Calculated properties

Li4MgO3 (R-3m) by r²SCAN => hole self-trapping energy 0.54 eV, depth of the self-trapped hole's level 1.69 eV
delafossite copper aluminum oxide (R-3m) by r²SCAN (remark: no self-trapped carrier was found) => hole self-trapping energy 0.00 eV
(NH4)3CsSn4F12 (P1) by r²SCAN => hole self-trapping energy 1.26 eV, depth of the self-trapped hole's level 3.06 eV
Rb6SbTe5O11F7 (P-1) by r²SCAN+rVV10 => hole self-trapping energy 1.38 eV, depth of the self-trapped hole's level 3.34 eV
VCaNaO4 (Cmcm) by r²SCAN => hole self-trapping energy 0.70 eV, depth of the self-trapped hole's level 1.78 eV
K4Ce3O9 (Cm) by r²SCAN => hole self-trapping energy 1.02 eV, depth of the self-trapped hole's level 2.10 eV
HfRb2O2F2 (I4/mmm) by r²SCAN => hole self-trapping energy 0.48 eV, depth of the self-trapped hole's level 1.58 eV
K3LaO6 (P213) by r²SCAN => hole self-trapping energy 1.18 eV, depth of the self-trapped hole's level 2.57 eV, depth of the level of a hole self-trapped on O 2.57 eV